Computed values

| Crystal | Case | Method | Remark | E_seg at the most stable site vs. the same site type in bulk CoSi₂ (negative if bound) [eV] |
|---|---|---|---|---|
| Co substituting for Si at the Σ5 (310)[001] symmetric tilt grain boundary in fluorite CoSi2 | 1.12 solute atoms per nm² | PBEsol | not checked against measurements; a lower structure may exist | -1.40 |